DFT results

| formula | space group | method | remark | result |
|---|---|---|---|---|
| monoclinic CuZnCoFeS4 | Pc, no. 7 | r2SCAN+rVV10 | - | largest atomic magnetic moment 3.47 μB; saturation magnetisation μ_0M_s 0.16 T; ferromagnetic stabilization energy relative to the lowest competing magnetic order -259 meV per magnetic atom |
| triclinic Cr2VO5 | P-1, no. 2 | r2SCAN+U | - | largest atomic magnetic moment 2.42 μB; saturation magnetisation μ_0M_s 0.00 T; ferromagnetic stabilization energy relative to the lowest competing magnetic order -25 meV per magnetic atom |
| CoTi2Te5 | P-3m1 | r2SCAN+rVV10 | - | largest atomic magnetic moment 1.48 μB; saturation magnetisation μ_0M_s 0.00 T; magnitude of the spin polarisation P at the Fermi energy 0.00 %; ferromagnetic stabilization energy relative to the lowest competing magnetic order -51 meV per magnetic atom |
| LaNbSn2 | Cmcm | DFT (r2SCAN) | - | largest atomic magnetic moment 1.40 μB; saturation magnetisation μ_0M_s 0.00 T; magnitude of the spin polarisation P at the Fermi energy 0.00 %; ferromagnetic stabilization energy relative to the lowest competing magnetic order -47 meV per magnetic atom |
| triclinic La6VN | P-1, no. 2 | DFT (r2SCAN) | the magnetic order is undecided | largest atomic magnetic moment 1.65 μB; saturation magnetisation μ_0M_s 0.09 T; magnitude of the spin polarisation P at the Fermi energy 4 %; ferromagnetic stabilization energy relative to the lowest competing magnetic order 0.0 meV per magnetic atom |
| Ru2VO6 | P21/c | r2SCAN+U | - | largest atomic magnetic moment 0.70 μB; saturation magnetisation μ_0M_s 0.00 T; magnitude of the spin polarisation P at the Fermi energy 0.00 %; ferromagnetic stabilization energy relative to the lowest competing magnetic order -115 meV per magnetic atom |
| monoclinic Cr2TiN2 | C2/m, no. 12 | DFT (r2SCAN) | - | largest atomic magnetic moment 2.21 μB; saturation magnetisation μ_0M_s 0.00 T; magnitude of the spin polarisation P at the Fermi energy 0.00 %; ferromagnetic stabilization energy relative to the lowest competing magnetic order -158 meV per magnetic atom |
| tetragonal FePd5As | P4/mmm, no. 123 | DFT (r2SCAN) | - | largest atomic magnetic moment 3.66 μB; saturation magnetisation μ_0M_s 0.00 T; magnitude of the spin polarisation P at the Fermi energy 0.00 %; ferromagnetic stabilization energy relative to the lowest competing magnetic order -42 meV per magnetic atom |
| rhombohedral NbCr2C2 | R-3m, no. 166 | DFT (r2SCAN) | - | largest atomic magnetic moment 2.09 μB; saturation magnetisation μ_0M_s 0.00 T; magnitude of the spin polarisation P at the Fermi energy 0.00 %; ferromagnetic stabilization energy relative to the lowest competing magnetic order -189 meV per magnetic atom |
| Cr2OCl4 | C2/m | r2SCAN+U+rVV10 | - | largest atomic magnetic moment 2.12 μB; saturation magnetisation μ_0M_s 0.00 T; ferromagnetic stabilization energy relative to the lowest competing magnetic order -155.1 meV per magnetic atom |
| trigonal CaCuZnMnSe4 | P3m1, no. 156 | DFT (r2SCAN) | - | largest atomic magnetic moment 4.23 μB; saturation magnetisation μ_0M_s 0.00 T; magnitude of the spin polarisation P at the Fermi energy 0.00 %; ferromagnetic stabilization energy relative to the lowest competing magnetic order -113 meV per magnetic atom |
| orthorhombic Bi2IrVTe6 | Pmn21, no. 31 | r2SCAN+rVV10 | the magnetic order is undecided | largest atomic magnetic moment 2.03 μB; saturation magnetisation μ_0M_s 0.08 T; magnitude of the spin polarisation P at the Fermi energy 56 %; ferromagnetic stabilization energy relative to the lowest competing magnetic order 3 meV per magnetic atom |
| tetragonal Co6Ni2B | P4/mmm, no. 123 | DFT (r2SCAN) | - | largest atomic magnetic moment 2.13 μB; saturation magnetisation μ_0M_s 1.37 T; magnitude of the spin polarisation P at the Fermi energy 51 %; ferromagnetic stabilization energy relative to the lowest competing magnetic order 16 meV per magnetic atom |
| orthorhombic Ba3Ni2O5 | Pmma, no. 51 | r2SCAN+U | - | largest atomic magnetic moment 1.52 μB; saturation magnetisation μ_0M_s 0.00 T; ferromagnetic stabilization energy relative to the lowest competing magnetic order -122 meV per magnetic atom |
| orthorhombic SrMnGeO5 | Cmce, no. 64 | r2SCAN+U | - | largest atomic magnetic moment 2.50 μB; saturation magnetisation μ_0M_s 0.00 T; ferromagnetic stabilization energy relative to the lowest competing magnetic order -4 meV per magnetic atom |
| InCrMo2O6 | R3 | r2SCANh | - | largest atomic magnetic moment 2.43 μB; saturation magnetisation μ_0M_s 0.31 T |